Simulation summary

At the r2SCAN + T-matrix and Boltzmann transport level, interstitial Co in wurtzite AlN in P63mc (charge +1, 2 unpaired electrons, no free-carrier scattering, 1e20 defects/cm³, averaged over directions) (remark: this method missed its lab check on dopants that give free carriers; the defect's scattering is probably a little low; leaves out scattering by the defect's spin or reorientation) shows a lattice contribution to thermal conductivity at 300 K including boundary scattering with Lb = 20 nm of 27.8 W/(m·K), a lattice contribution to thermal conductivity at 300 K including boundary scattering with Lb = 100 nm of 56.6 W/(m·K) and a lattice contribution to thermal conductivity at 300 K including boundary scattering with Lb = 1000 nm of 95.0 W/(m·K). At the HSE06 (partly with r2SCAN force constants) + T-matrix and Boltzmann transport level, Li on C's site in 4H-SiC in P63mc (4H polytype, quasi-cubic (k) C site, charge +1, Li relaxed off the site, like an interstitial beside a vacancy, no free-carrier scattering, 1e20 defects/cm³, averaged over directions) (remark: the same calculation in r2SCAN missed its lab check on dopants that give free carriers; the defect's scattering is probably a little low; from a small supercell, whose images affect the defect strongly) shows a lattice thermal conductivity at 300 K with defect scattering from force-constant changes only of 150 W/(m·K). At the r2SCAN + T-matrix and Boltzmann transport level, Zn on C's site in C in Fd-3m (neutral, 2 unpaired electrons) (remark: this method missed its lab check; leaves out scattering by the defect's spin or reorientation; rough, as it's largely extrapolated to long waves; rough, as its spin state depends on the k-points) shows a phononic thermal conductivity at 300 K with 1 × 10²¹ defects per cubic centimetre of 62.3 W/(m·K). At the r2SCAN + T-matrix and Boltzmann transport level, sulfur substituting for oxygen in corundum (alumina) (charge +4, S relaxed off the site, like an interstitial beside a vacancy, no free-carrier scattering, 1e20 defects/cm³, averaged over directions) (remark: this method missed its lab check on dopants that give free carriers; the defect's scattering is probably a little low) shows a lattice thermal conductivity at 300 K with defect scattering from force-constant changes only of 24.9 W/(m·K). According to HSE06 (partly with r2SCAN force constants) + T-matrix and Boltzmann transport, Pb on Si's site in beta-Si3N4 in P63/m (neutral, 1e20 defects/cm³) (remark: the same calculation in r2SCAN missed its lab check; this method makes the pure crystal's conductivity far too high) has a κL (⊥ c, 300 K) of 41.2 W/(m·K) and a κph(300 K) along c of 79.2 W/(m·K). At the PBEsol (partly with r2SCAN force constants) + T-matrix and Boltzmann transport level, copper substituting for gallium in gallium antimonide (charge -2, no free-carrier scattering, 1e20 defects/cm³) (remark: the same calculation in r2SCAN missed its lab check on dopants that give free carriers; the defect's scattering is probably a little low; the host's gap nearly or wholly closes in this functional) shows a lattice thermal conductivity at 300 K with defect scattering from force-constant changes only of 24.2 W/(m·K). At the r2SCAN + T-matrix and Boltzmann transport level, chromium substituting for aluminum in aluminum arsenide (charge -1, 4 unpaired electrons, no free-carrier scattering, 1e20 defects/cm³) (remark: this method missed its lab check on dopants that give free carriers; the defect's scattering is probably a little low; leaves out scattering by the defect's spin or reorientation) shows a lattice thermal conductivity at 300 K with defect scattering from force-constant changes only of 23.2 W/(m·K). At the PBEsol (partly with r2SCAN force constants) + T-matrix and Boltzmann transport level, interstitial Fe in wurtzite GaN in P63mc (charge +2, 4 unpaired electrons, no free-carrier scattering, 1e20 defects/cm³, averaged over directions) (remark: the same calculation in r2SCAN missed its lab check on dopants that give free carriers; the defect's scattering is probably a little low; leaves out scattering by the defect's spin or reorientation) shows a lattice contribution to thermal conductivity at 300 K including boundary scattering with Lb = 20 nm of 13.5 W/(m·K), a lattice contribution to thermal conductivity at 300 K including boundary scattering with Lb = 100 nm of 25.9 W/(m·K) and a lattice contribution to thermal conductivity at 300 K including boundary scattering with Lb = 1000 nm of 46.4 W/(m·K). According to HSE06 (partly with r2SCAN force constants) + T-matrix and Boltzmann transport, substitutional tantalum in germanium (charge +1, Ta relaxed off the site, like an interstitial beside a vacancy, no free-carrier scattering) (remark: the same calculation in r2SCAN missed its lab check on dopants that give free carriers; from a small supercell, whose images affect the defect strongly) has a lattice thermal conductivity at 300 K for a defect concentration of 1 × 10¹⁷ cm⁻³ of 66.3 W/(m·K), a lattice thermal conductivity at 300 K for a defect concentration of 1 × 10¹⁸ cm⁻³ of 64.9 W/(m·K), a lattice heat conductivity for 1 × 10¹⁹ defects per cubic centimeter at 300 K of 55.2 W/(m·K) and a κL at 300 K with 1 × 10²⁰ defects/cm³ of 30.5 W/(m·K). According to r2SCAN + T-matrix and Boltzmann transport, Ge on Al's site in AlSb in F-43m (charge -1, Ge relaxed off the site, like an interstitial beside a vacancy, no free-carrier scattering, 1e20 defects/cm³) (remark: this method missed its lab check on dopants that give free carriers; the defect's scattering is probably a little low) has a lattice contribution to thermal conductivity at 300 K including boundary scattering with Lb = 20 nm of 3.82 W/(m·K), a lattice contribution to thermal conductivity at 300 K including boundary scattering with Lb = 100 nm of 6.75 W/(m·K) and a lattice contribution to thermal conductivity at 300 K including boundary scattering with Lb = 1000 nm of 11.0 W/(m·K). According to HSE06 (partly with r2SCAN force constants) + T-matrix and Boltzmann transport, titanium substituting for indium in indium nitride (charge +1, no free-carrier scattering, 1e20 defects/cm³, averaged over directions) (remark: the same calculation in r2SCAN missed its lab check on dopants that give free carriers; from a small supercell, whose images affect the defect strongly) has a κ_lat at 300 K with the defects modeled as pure mass disorder of 85.0 W/(m·K). At the PBEsol (partly with r2SCAN force constants) + T-matrix and Boltzmann transport level, tin substituting for arsenic in gallium arsenide (charge +1, 2 unpaired electrons, no free-carrier scattering, 1e20 defects/cm³) (remark: the same calculation in r2SCAN missed its lab check on dopants that give free carriers; the defect's scattering is probably a little low; leaves out scattering by the defect's spin or reorientation; rough, as its electronic state depends on the k-points) shows a lattice thermal conductivity at 300 K with defect scattering from force-constant changes only of 23.5 W/(m·K). At the r2SCAN + T-matrix and Boltzmann transport level, iron substituting for gallium in α-gallium oxide in R-3c (charge +2, 3 unpaired electrons, no free-carrier scattering, averaged over directions) (remark: this method missed its lab check on dopants that give free carriers; the defect's scattering is probably a little low; leaves out scattering by the defect's spin or reorientation) shows a lattice thermal conductivity at 300 K for a defect concentration of 1 × 10¹⁷ cm⁻³ of 16.3 W/(m·K), a lattice thermal conductivity at 300 K for a defect concentration of 1 × 10¹⁸ cm⁻³ of 16.3 W/(m·K), a lattice heat conductivity for 1 × 10¹⁹ defects per cubic centimeter at 300 K of 16.2 W/(m·K), a κL at 300 K with 1 × 10²⁰ defects/cm³ of 14.8 W/(m·K) and a phononic thermal conductivity at 300 K with 1 × 10²¹ defects per cubic centimetre of 9.81 W/(m·K). According to r2SCAN + T-matrix and Boltzmann transport, a vacant In lattice site in indium gallium zinc oxide in R3m (ordered model, charge -3, no free-carrier scattering, 1e20 defects/cm³) (remark: this method missed its lab check on dopants that give free carriers; the defect's scattering is probably a little low; the real, disordered material conducts heat much less well; a lower structure may have been missed; this charge state may not be the stable one) has a κph(300 K) along c of 13.1 W/(m·K). At the HSE06 (partly with r2SCAN force constants) + T-matrix and Boltzmann transport level, lithium substituting for indium in bixbyite indium oxide in Ia-3 (C2-symmetric In site, charge +1, 1 unpaired electron, no free-carrier scattering, 1e20 defects/cm³) (remark: the same calculation in r2SCAN missed its lab check on dopants that give free carriers; leaves out scattering by the defect's spin or reorientation; rough, as an atom is too loosely held to be harmonic) shows a κ_lat at 300 K with the defects modeled as pure mass disorder of 12.2 W/(m·K). At the PBEsol (partly with r2SCAN force constants) + T-matrix and Boltzmann transport level, Mg on Zn's site in ZnTe in F-43m (neutral, 1e20 defects/cm³) (remark: the same calculation in r2SCAN missed its lab check; the change in the bonds probably reaches beyond the atoms calculated) shows a lattice contribution to thermal conductivity at 300 K including boundary scattering with Lb = 20 nm of 2.73 W/(m·K), a lattice contribution to thermal conductivity at 300 K including boundary scattering with Lb = 100 nm of 5.71 W/(m·K) and a lattice contribution to thermal conductivity at 300 K including boundary scattering with Lb = 1000 nm of 11.6 W/(m·K).